Relaxed structures from a DFT study of interstitial H near the interface of ZrO2/SiO2 on Si(001)

They can include metastable forms and reference structures, such as a clean host or a free molecule. Learned potentials proposed many of the starting structures, and made any amorphous part.

A periodic cell (H9O260Si244Zr66, net moment 1 μB), relaxed in HSE06:
579
Lattice="10.8885 10.8885 0 -10.8885 10.8885 0 1.0815 -0.3679 38.1182" pbc="T T T"
O -2.562 8.101 0.236
O -8.028 13.605 0.173
O 2.862 13.605 0.175
O -2.561 18.993 0.233
Si -1.422 9.257 0.293
Si -6.852 14.73 0.304
Si 4.038 14.728 0.304
Si -1.42 20.147 0.288
Si 1.601 1.717 0.431
Si 2.008 7.042 0.394
Si 1.602 12.606 0.436
Si 2.011 17.931 0.388
Si -3.682 6.963 0.518
Si -6.778 9.379 0.451
Si 4.109 9.377 0.451
Si -3.68 17.854 0.519
Si -1.706 3.564 0.64
Si -3.378 12.676 0.597
Si 7.511 12.675 0.594
Si -1.706 14.453 0.642
Si 0.249 8.138 1.571
Si -8.056 10.934 1.642
Si 2.833 10.933 1.644
Si 0.25 19.027 1.566
Si 3.03 5.45 1.736
Si -2.406 10.896 1.739
Si 8.484 10.896 1.736
Si -5.213 13.661 1.68
Si 5.677 13.659 1.68
Si 3.03 16.339 1.733
Si -2.575 5.376 1.824
Si -5.25 8.182 1.771
Si 5.639 8.183 1.771
Si -2.574 16.266 1.823
Si 0.108 2.749 1.872
Si 0.108 13.639 1.875
Si -1.098 6.784 3.019
Si -9.357 9.525 3.018
Si 1.532 9.525 3.021
Si -6.614 12.259 2.999
Si 4.275 12.258 3
Si -1.097 17.675 3.016
Si 1.563 4.147 3.086
Si -6.546 6.79 3.146
Si 4.344 6.79 3.146
Si -3.853 9.562 3.071
Si 7.037 9.563 3.069
Si 1.564 15.038 3.086
Si -1.101 1.284 3.211
Si -3.962 4.098 3.179
Si -1.101 12.172 3.212
Si -3.962 14.988 3.178
Si -7.974 8.182 4.405
Si -2.48 8.156 4.392
Si 2.915 8.182 4.405
Si -5.257 10.909 4.405
Si 5.634 10.908 4.405
Si -7.957 13.62 4.398
Si 2.932 13.62 4.398
Si -2.479 19.045 4.391
Si -2.536 2.699 4.456
Si 0.217 5.478 4.46
Si -10.63 10.827 4.514
Si 0.259 10.828 4.516
Si -2.537 13.59 4.455
Si 0.217 16.369 4.458
Si -5.244 5.458 4.556
Si -5.243 16.347 4.556
Si -1.153 4.083 5.792
Si 4.255 4.073 5.823
Si -3.83 6.827 5.823
Si 1.571 6.837 5.799
Si -6.602 9.536 5.78
Si -1.15 9.49 5.816
Si 4.289 9.536 5.78
Si -3.904 12.246 5.798
Si 6.985 12.244 5.8
Si -9.28 12.251 5.806
Si 1.608 12.253 5.806
Si -1.154 14.973 5.79
Si 4.254 14.962 5.824
Si -3.828 17.716 5.822
Si 1.57 17.726 5.799
Si -1.149 20.378 5.816
Si -2.523 10.881 7.131
Si 8.366 10.878 7.134
Si 0.215 13.611 7.149
Si 0.216 2.72 7.151
Si -2.493 5.441 7.183
Si 2.914 5.466 7.155
Si -5.226 8.185 7.156
Si 0.21 8.151 7.184
Si 5.665 8.184 7.156
Si -7.935 10.899 7.18
Si 2.955 10.899 7.179
Si -5.248 13.611 7.161
Si 5.641 13.61 7.161
Si -2.493 16.33 7.184
Si 2.911 16.354 7.155
Si 0.209 19.039 7.186
Si -1.17 1.355 8.495
Si -3.886 4.075 8.518
Si 1.564 4.108 8.508
Si -6.594 6.805 8.509
Si 4.298 6.804 8.51
Si -9.316 9.523 8.52
Si -3.861 9.544 8.518
Si 1.575 9.522 8.518
Si 7.03 9.539 8.522
Si -1.171 12.246 8.493
Si -6.573 12.261 8.544
Si 4.316 12.26 8.544
Si -3.886 14.965 8.518
Si 1.56 14.998 8.509
Si -1.142 6.801 8.555
Si -1.143 17.688 8.558
Si 0.172 10.865 9.844
Si 2.956 2.78 9.858
Si -5.24 5.441 9.878
Si 0.215 5.437 9.904
Si 5.651 5.441 9.882
Si -7.936 8.174 9.88
Si -2.52 8.176 9.891
Si 2.956 8.175 9.88
Si 8.368 8.17 9.901
Si -5.194 10.906 9.892
Si 5.696 10.904 9.89
Si 11.058 10.863 9.851
Si -2.537 13.591 9.877
Si 8.353 13.59 9.877
Si 2.952 13.668 9.855
Si 0.21 16.323 9.909
Si 1.563 1.376 11.092
Si 1.563 12.263 11.092
Si -1.195 4.081 11.216
Si -3.901 6.818 11.229
Si 1.589 6.814 11.239
Si 6.989 6.809 11.245
Si -6.533 9.528 11.22
Si 4.36 9.526 11.222
Si -1.201 14.967 11.223
Si 1.587 17.702 11.241
Si 4.319 4.101 11.292
Si -1.181 9.537 11.277
Si 9.707 9.532 11.287
Si -3.862 12.244 11.309
Si 7.029 12.239 11.306
Si 4.314 14.99 11.288
Si -7.921 10.97 12.422
Si 2.971 10.97 12.421
Si 0.183 2.653 12.458
Si 0.178 13.537 12.458
Si -2.545 5.473 12.578
Si 2.971 5.512 12.631
Si 0.222 8.175 12.59
Si -2.553 16.343 12.603
Si 2.967 16.399 12.632
Si 0.219 19.053 12.601
Si -5.206 8.172 12.654
Si 5.685 8.172 12.662
Si -2.555 10.846 12.713
Si 8.33 10.843 12.72
Si -5.211 13.617 12.684
Si 5.674 13.613 12.671
Si 1.54 4.041 13.74
Si 1.537 14.922 13.736
Si -9.221 9.599 13.761
Si 1.669 9.603 13.759
Si -1.16 6.827 13.941
Si -6.614 12.203 13.95
Si -1.105 12.207 13.947
Si 9.787 12.209 13.944
Si 4.281 12.198 13.95
Si 7.013 15.022 14.014
Si -1.158 17.696 13.956
Si -6.633 6.916 14.079
Si 4.254 6.917 14.081
Si -3.881 15.008 14.061
Si -3.883 9.477 14.164
Si 7.009 9.47 14.18
Si 2.62 2.511 15.108
Si 0.047 5.195 15.074
Si 2.626 13.398 15.101
Si 0.046 16.057 15.089
Si 0.558 0.176 15.18
Si -2.164 2.991 15.171
Si -7.601 8.784 15.235
Si 3.273 8.774 15.24
Si -5.785 10.405 15.243
Si 0.559 11.07 15.177
Si -2.167 13.847 15.217
Si -5.023 5.759 15.337
Si 5.097 10.395 15.25
Si 5.848 5.763 15.363
Si 8.246 7.833 15.502
Si -2.649 7.853 15.485
O 1.557 1.385 15.622
O 1.562 12.276 15.621
O -1.052 4.1 15.664
O -1.045 14.959 15.687
O -3.821 6.764 15.788
O 7.063 6.758 15.8
H 0.818 5.822 16.168
H 0.839 16.681 16.17
O 3.044 3.288 16.469
O 8.138 13.146 16.508
O 3.054 14.184 16.457
O 0.313 10.251 16.576
H -5.505 10.827 16.645
O -2.715 13.081 16.553
O 0.316 21.13 16.579
O -8.368 8.684 16.711
O 2.484 8.657 16.704
H 5.374 10.826 16.65
O 5.118 5.409 16.776
O 5.169 16.245 16.754
O -1.99 8.124 16.973
O -1.966 18.971 16.986
Si 1.286 9.376 17.554
Si 1.297 20.256 17.552
O -4.411 14.448 17.932
Si 2.567 3.4 18.009
O -0.865 5.966 18.029
Si -3.031 13.614 18.047
Si 7.894 13.647 18.016
Si 2.584 14.264 18.002
O 6.468 14.407 18.048
O -0.829 16.79 17.99
O 1.072 4.065 18.1
O 1.067 14.867 18.114
Si 5.316 4.652 18.183
Si -1.116 7.554 18.227
Si 5.316 15.535 18.184
Si -1.067 18.375 18.214
O 0.37 19.116 18.216
O 0.325 8.28 18.251
O -1.647 3.528 18.489
O -1.672 14.374 18.535
O 2.526 1.942 18.674
O 3.83 4.189 18.677
Si -0.382 4.556 18.672
O -8.943 10.278 18.722
O 1.968 10.277 18.706
O 2.65 12.802 18.655
O 3.823 15.101 18.667
Si -0.387 15.383 18.675
O -3.434 12.416 19.027
O 7.612 12.37 18.951
O -4.965 5.591 19.354
O 5.939 5.565 19.362
Si -8.935 11.645 19.589
Si 2.035 11.64 19.578
O -1.893 7.792 19.658
O -1.792 18.588 19.667
O 0.404 1.144 19.951
O -4.278 10.127 20.044
O 0.527 12.111 19.958
O 6.559 10.25 20.164
O -0.182 15.635 20.246
O -0.178 4.767 20.252
Si -3.387 11.47 20.322
Si 7.446 11.571 20.312
O -1.805 11.141 20.524
Si -4.485 5.227 20.86
O 8.925 11.272 20.869
O -8.076 11.51 20.945
O 2.889 11.456 20.928
Si -4.554 16.168 20.904
O -3.057 4.529 21.117
Si -0.534 11.906 21.136
Si -0.548 1.057 21.229
Si -1.699 8.028 21.259
O -3.082 15.594 21.251
Si -1.591 18.858 21.261
Zr -4.916 8.838 21.373
H 6.385 13.381 21.378
O 6.744 12.49 21.53
O 5.336 15.026 21.507
O -5.611 15.085 21.532
O -4.515 6.675 21.581
O 6.266 6.735 21.61
O -0.495 8.941 21.628
Zr 6.008 8.969 21.56
O -0.441 19.883 21.56
O -3.848 12.14 21.709
O 3.323 16.655 21.742
O 3.292 5.827 21.806
Zr -1.135 4.525 21.899
O -0.878 13.307 21.937
Zr -1.152 15.366 21.887
O -0.796 2.481 22.015
O -6.752 8.25 21.956
O 7.949 8.485 22.041
O -1.599 6.613 22.107
O -3.035 8.611 22.08
O 4.141 8.341 22.173
O 2.923 14.022 22.227
O -1.404 17.497 22.189
O 2.847 3.204 22.273
Si 3.901 4.414 22.315
O 1.558 7.71 22.303
Si 3.932 15.257 22.285
O 1.559 18.548 22.254
O 0.082 11.16 22.436
O 0.129 0.302 22.484
Si 3.03 7.231 22.545
Si 3.036 18.07 22.465
O -5.511 10.3 22.663
O 5.041 10.573 22.727
Zr 3.213 11.89 22.828
Zr -7.777 11.952 22.856
Zr 0.648 9.234 23.241
O 0.416 15.656 23.219
Zr 0.693 20.11 23.184
O 0.408 4.859 23.25
Zr -3.291 17.527 23.335
Zr -3.305 6.675 23.425
O -8.316 9.972 23.361
O 2.487 10.003 23.473
Zr -4.314 11.777 23.616
Zr 6.537 11.711 23.712
O -6.019 12.847 23.682
O 1.583 1.845 23.84
O 1.607 12.707 23.797
O 4.916 12.929 23.777
O -4.417 5.052 23.929
O 3.862 15.51 23.927
O 3.861 4.621 23.969
O -2.035 4.891 24.023
Zr -0.448 12.444 24.048
O 8.359 12.877 24.026
O -2.021 15.757 24.004
O -4.412 15.94 23.961
Zr -0.471 1.557 24.118
O -5.004 7.646 24.139
O 5.9 7.658 24.138
O -2.48 12.901 24.094
O 3.358 18.108 24.133
O 3.326 7.215 24.218
Zr -6.462 9.23 24.232
Zr 1.87 14.696 24.243
Zr 1.853 3.859 24.274
Zr 4.369 9.243 24.273
O 0.553 7.832 24.815
Zr -0.461 16.926 24.788
O 0.57 18.742 24.759
Zr -0.471 6.028 24.876
O -2.164 7.46 24.894
O -0.272 10.642 24.869
O 10.637 10.63 24.874
O -2.183 18.321 24.854
O 6.203 10.146 24.991
O -4.668 10.185 24.99
Zr 5.057 5.985 25.114
Zr -3.369 14.532 25.14
Zr 7.493 14.514 25.115
Zr 5.03 16.846 25.098
O -7.192 11.222 25.181
O 3.72 11.23 25.246
O 0.096 3.108 25.373
O 0.123 13.97 25.36
O 1.379 16.387 25.53
O 1.37 5.484 25.603
O -4.314 12.595 25.628
O 6.596 12.536 25.676
Zr -6.346 13.112 25.831
Zr 4.534 13.104 25.877
O 2.707 3.026 26.006
O 2.714 13.924 26.005
O 5.602 14.918 26.039
O -7.188 8.775 26.13
O -5.29 14.923 26.068
Zr 2.129 18.206 26.126
Zr 2.135 7.322 26.164
O 3.691 8.783 26.184
O -4.195 6.29 26.453
O 6.692 6.297 26.477
O 8.582 9.77 26.624
O 3.751 16.926 26.63
O -1.124 6.008 26.741
O 3.763 6.044 26.658
O -2.293 9.775 26.651
O -1.091 16.914 26.683
Zr -2.594 7.598 26.91
Zr 8.306 7.584 26.858
Zr -0.375 10.442 26.929
Zr 10.505 10.41 26.926
Zr -4.089 10.667 26.873
Zr 6.79 10.653 26.901
O 1.462 0.793 27.009
O -2.903 3.746 27.014
O 1.268 9.141 27.037
Zr -7.868 10.479 27.026
O 1.464 11.688 27.021
O -2.892 14.654 27.043
O 1.284 20.025 27.007
Zr 3.017 10.481 27.074
O 9.921 12.353 27.146
O -0.957 12.371 27.18
Zr 0.941 2.737 27.28
Zr 0.93 13.632 27.257
O -6.175 11.786 27.457
O 4.724 11.769 27.508
O -4.402 8.842 27.702
O 6.479 8.835 27.716
Zr -4.389 4.912 28.006
Zr -4.384 15.805 28.023
O -0.899 18.861 28.113
O 1.904 6.887 28.218
O -0.926 7.943 28.168
O 1.883 17.756 28.182
O -0.508 3.928 28.34
O -3.626 12.043 28.306
O 7.273 12.006 28.337
O -0.494 14.831 28.329
O 2.25 3.776 28.462
Zr 8.885 13.378 28.533
O 2.252 14.65 28.457
Zr 3.366 5.481 28.646
Zr -1.998 13.396 28.553
O 4.919 14.538 28.561
O -5.974 14.557 28.598
Zr 3.351 16.361 28.632
O -2.877 6.184 28.687
O -2.84 17.077 28.664
Zr -0.944 5.878 28.908
Zr -0.913 16.786 28.856
O -5.688 6.387 28.981
O 5.217 6.39 29.01
O -8.09 9.688 29.01
O 2.785 9.699 29.05
O -0.277 10.345 29.031
O 10.623 10.351 29.025
Zr 0.822 8.526 29.145
Zr 0.84 19.422 29.125
Zr -5.283 12.775 29.355
Zr 5.605 12.761 29.361
O 0.896 1.889 29.525
Zr -5.111 8.325 29.544
O 0.877 12.78 29.549
Zr 5.787 8.323 29.56
O -3.591 14.359 29.566
O 7.3 14.35 29.551
O -5.483 10.494 29.806
O 5.414 10.499 29.837
O -7.16 12.402 30.038
O 3.726 12.406 30.049
O 0.155 6.958 30.278
O 0.154 17.867 30.254
Zr 2.348 2.972 30.366
O -1.659 12.747 30.442
O 9.247 12.757 30.429
Zr 2.337 13.855 30.366
O 2.881 5.105 30.532
O 2.875 15.997 30.518
O -3.507 8.23 30.555
O 7.395 8.221 30.56
Zr -7.28 10.363 30.672
Zr 3.619 10.368 30.698
Zr -0.011 11.379 30.762
Zr 10.889 11.386 30.753
O -1.337 4.643 30.943
O -1.334 15.52 30.94
O 0.935 20.267 31.042
O -6.452 8.488 31.067
O 4.44 8.488 31.084
O 0.904 9.37 31.059
O -5.039 13.389 31.421
O 5.85 13.392 31.422
Zr -2.967 14.143 31.575
Zr 7.921 14.14 31.565
O 1.952 0.88 31.777
O 1.947 11.758 31.786
O 1.066 3.693 31.852
O 1.071 14.584 31.862
Si -3.179 8.429 32.123
Si 7.719 8.424 32.128
O 3.523 3.4 32.236
Si -0.3 4.502 32.162
O 3.525 14.294 32.23
Si -0.299 15.394 32.159
O -3.806 4.941 32.271
Zr 0.271 7.892 32.337
O -3.807 15.831 32.275
Zr 0.282 18.789 32.323
O 2.424 7.221 32.445
O -1.717 7.878 32.386
O 2.428 18.113 32.434
O -1.704 18.769 32.388
O -3.432 9.973 32.505
O 7.463 9.969 32.505
O -1.014 10.99 32.468
O 9.881 10.985 32.454
Zr 2.526 5.192 32.646
Zr 2.528 16.085 32.64
Si -6.053 13.494 32.694
Si 4.833 13.496 32.692
O 0.351 5.83 32.793
O -3.065 12.616 32.823
O 7.831 12.611 32.807
O 0.353 16.729 32.776
O -4.365 7.602 32.949
O -7.684 9.855 32.871
O 3.203 9.853 32.888
O 6.533 7.6 32.955
Si -2.482 11.15 33.117
Si 8.415 11.147 33.109
O -6.632 12.019 33.068
O 4.25 12.02 33.062
O 4.755 5.963 33.167
Zr -6.811 7.976 33.155
Zr 4.074 7.972 33.165
Si -8.142 11.38 33.161
Si 2.74 11.378 33.17
O 4.753 16.85 33.158
O -1.088 3.603 33.29
Si -4.492 5.953 33.291
Si 6.399 5.954 33.297
O -1.085 14.499 33.294
O -5.454 14.196 34.039
O 5.433 14.194 34.038
O 0.296 8.72 34.14
O 0.303 19.608 34.132
O 1.928 0.793 34.486
O 1.925 11.681 34.496
O 2.434 5.226 34.605
O 2.433 16.118 34.599
O -3.683 5.845 34.703
O -2.627 10.967 34.738
O 8.272 10.97 34.731
O -3.68 16.731 34.707
Si -0.884 3.442 34.941
Si -0.882 14.332 34.945
O 3.417 7.629 35.017
O 3.42 18.52 35.007
O 0.635 2.883 35.299
O 0.638 13.774 35.304
O -1.62 18.349 35.449
O 3.495 2.527 35.532
O -1.247 4.908 35.505
O -1.624 7.461 35.454
O -2.073 13.393 35.461
O 3.496 13.415 35.533
O 8.811 13.395 35.459
O -1.244 15.797 35.513
Si 1.967 1.942 35.639
Si 2.444 6.467 35.639
Si -0.135 8.139 35.573
Si 1.967 12.833 35.645
Si -5.77 13.678 35.567
Si 5.119 13.674 35.566
Si 2.448 17.359 35.632
Si -0.131 19.029 35.566
Si -2.396 6.056 35.681
O -4.673 12.466 35.714
O 6.216 12.46 35.708
Si -2.393 16.946 35.682
Si -3.063 12.139 35.759
Si 7.827 12.137 35.755
O 0.941 6.991 35.933
O 0.946 17.884 35.929
O -0.084 9.213 36.818
O -5.452 14.676 36.82
O 5.441 14.67 36.82
O -0.083 20.104 36.812
O 1.887 1.236 37.096
O 2.871 5.897 37.1
O 1.887 12.127 37.102
O 2.878 16.789 37.092
O -3.025 5.996 37.176
O -3.023 16.889 37.177
O -2.73 11.679 37.261
O 8.159 11.677 37.257
H -0.148 3.623 37.429
H -5.048 9.585 37.36
H 5.837 9.581 37.359
H -0.146 14.508 37.431
O -6.781 7.883 38.093
O 4.105 7.88 38.096
